Computed values

Within PBEsol ΔSCF on r2SCAN+rVV10 geometries, a W atom (in F4W; bonded to 4 F, and to 2 N of the surface) of reacted WF6 (split into F4W (on Al and N) and 2 × F (on Al)) on clean AlN(10-10) slab (coverage 1.08 per nm²) (remark: not checked against measurements; other products may be lower; less sure, as electrons probably drifted into a level that the hole pulls down; less sure for a transition metal in a compound) is found to have a core-level W 4f7/2 binding-energy shift (relative to W bonded to 6 F in gaseous WF6) of -5.47 eV.
Within r2SCAN+rVV10, a free-standing (010) film of 4 cation layers cut from polar orthorhombic (Pca21) ZrO2 (polar axis c, with 2 H2O taken up on each face per 27 Å² cell) (remark: not checked against measurements; it may have no barrier to the lower form; only metastable) is found to have a surface stress along the cell's 5.08 Å edge (positive if tensile) of -0.97 N/m, a surface stress perpendicular to the cell's 5.08 Å edge (positive if tensile) of -1.53 N/m and a magnitude of the shear surface stress along the cell's 5.08 Å edge of 0.00 N/m.
the reaction 0.04255 W(s) + WO2Cl2(g) → 0.03191 W17O47(s) + 1/2 WOCl4(g) was studied in RPBE//rev-vdW-DF2 (remark: this method missed its lab check, putting depositions too far uphill), where its electronic reaction energy equals -0.14 eV, its reaction free energy with each gas at 1 bar (200 °C) equals 0.43 eV, its reaction free energy with each gas at 1 bar (300 °C) equals 0.54 eV and its reaction free energy with each gas at 1 bar (400 °C) equals 0.65 eV.
Within transition-state theory on r2SCAN+rVV10, the reaction BuSH → SBu* + H* (by S-H scission, opening one of the surface's Si-Si bonds; BuSH = butanethiol) on Si(100)-(2×1) with two Cl per dimer, one on each dimer atom (1.18 nm² cell, gas at 10 Pa) (remark: this method missed its lab check on sticking probabilities; with estimated vibrations) is found to have a log10 of the prefactor of the reaction from the adsorbed state in s⁻¹ (250 °C) of 10.8 and a log10 of the rate constant of the reaction from the adsorbed state in s⁻¹ (250 °C) of -3.3.
Within DFT (PBEsol), Mg cluster with 2 atoms on Cu(111) (lowest form found, unreacted with the surface) (remark: the same calculation in r2SCAN+rVV10 missed its lab check) is found to have a binding energy per atom against isolated adatoms (positive if bound) of -0.08 eV, an energy to detach one atom as an isolated adatom of -0.16 eV, an energy per atom relative to the bulk metal of -0.15 eV and a binding energy per atom against free atoms (positive if bound) of 1.87 eV.
Within RPBE, silver atom replacing aluminum at the Σ3 [1-10](112) symmetric tilt grain boundary in RuAl of CsCl type (one solute atom per 0.87 nm²) (remark: not checked against measurements; a lower, rearranged form isn't counted) is found to have a Rice-Wang change in the work of separation per solute atom (negative if embrittling) (solute at its most stable site on either fracture surface) of -1.06 eV.
NbRh (Pmma, #51) (r2SCAN structure, axes b < c < a) was studied in r2SCAN + Boltzmann transport with a constant mean free path (remark: this method missed its lab check), where its apparent carrier density from the size of the mean Hall coefficient at 295 K equals 5.81 ×10²² cm⁻³ and its Hall mobility at 295 K per nm of mean free path equals 1.32 cm²/(V s).
Within r2SCAN meta-GGA, Te on the O site in alpha-quartz silica (P3221, #154) (charge 0) (remark: such values missed their lab check) is found to have an initial-state O 1s binding-energy shift from the perfect crystal (one atom 3.0 Å from the defect's centre) of -0.03 eV, an initial-state O 1s binding-energy shift from the perfect crystal (mean over 2 atoms 3.1 Å from the defect's centre) of 0.01 eV, an initial-state O 1s binding-energy shift from the perfect crystal (one atom 3.2 Å from the defect's centre, the lower in value of 2 sorts there) of -0.07 eV, an initial-state O 1s binding-energy shift from the perfect crystal (mean over 2 atoms 3.2 Å from the defect's centre, the higher in value of 2 sorts there) of 0.10 eV, an initial-state O 1s binding-energy shift from the perfect crystal (mean over 2 atoms 3.3 Å from the defect's centre, the lower in value of 2 sorts there) of -0.10 eV and an initial-state O 1s binding-energy shift from the perfect crystal (one atom 3.3 Å from the defect's centre, the higher in value of 2 sorts there) of -0.06 eV.
A Zn atom (bonded to 4 O; 3.60 Å from the defect) at an O vacancy holding two H (charge +2; as one H on metal and a hydroxyl; the missing O was bonded to 2 In and 2 Zn; nearest metals In at 2.0 Å, Zn at 2.5 Å, In at 2.8 Å, Zn at 3.1 Å and Zn at 3.5 Å) in amorphous In-Ga-Zn oxide (In:Ga:Zn = 1:1:2) was studied in r2SCAN meta-GGA (remark: not checked against measurements; a learned potential made the glass; without the cell's charged background, about 0.2 eV higher per unit of positive charge; with the core hole its sign may differ), where its initial-state Zn 1s binding-energy shift (relative to its element's mean in the defect-free film) equals 0.52 eV and its initial-state Zn 1s binding-energy shift (relative to the same atom without the defect) equals 0.41 eV.
A surface Al atom (bonded to 3 O, and to 2 F of the adsorbate; 0.9 Å below the adsorbate-free surface's top heavy atom) beside reacted XeF2 (split into Xe (with no bond to the surface) and 2 × F (on Al)) on amorphous Al2O3 with a surface OH density of 7.2 nm⁻² (coverage 0.90 per nm²) was studied in HSE06 ΔSCF on r2SCAN+rVV10 geometries (remark: its lab check passed, but had no case like this; one small patch, and a learned potential made the glass; the surface is metastable, as it has a lower form; other products may be lower), where its core-level Al 2p3/2 binding-energy shift (relative to the substrate's own line) equals 1.15 eV.
The reaction O-ZnEt* + N2O → O-Zn(OEt)* + N2 (oxidant's insertion; following O-H* + ZnEt2 → O-ZnEt* + C2H6; the grafted Zn is bonded to one O and one OH of the surface) on hydroxylated wurtzite ZnO(0001), OH_br density = 5.6 nm⁻² (br = bridging) (1.08 nm² cell) was studied in transition-state theory on r2SCAN+rVV10 (remark: not checked against measurements; a structure isn't fully relaxed; the polar slab has an unscreened field), where its log10 of the rate constant of crossing the barrier in s⁻¹ (from the adsorbed state, 300 °C) equals -0.4 and its log10 of the rate constant of crossing the barrier in s⁻¹ (from the adsorbed state, 400 °C) equals 1.6.
An In atom (with a share of the trapped electrons; neighbours O at 2.10, 2.26, 2.31, 2.42 and 2.53 Å; nearest metal Zn at 2.70 Å; 2.94 Å from the defect) at interstitial H (charge -1; as a hydroxyl; nearest metals Zn at 2.5 Å, In at 2.9 Å, Ga at 3.3 Å, Ga at 3.4 Å and Zn at 3.6 Å) in amorphous InGaZnO4 with a low mass density of 4.75 g cm⁻³ was studied in LAK ΔSCF on r2SCAN geometries (remark: not checked against measurements; a learned potential made the glass; it may ionize in a larger cell; metals trap two of the electrons, and in HSE06 such forms are almost never as stable as charge +1; without the cell's charged background, about 0.2 eV higher per unit of positive charge), where its core-level In 3d binding-energy shift (relative to its element's mean in the defect-free film) equals -0.63 eV.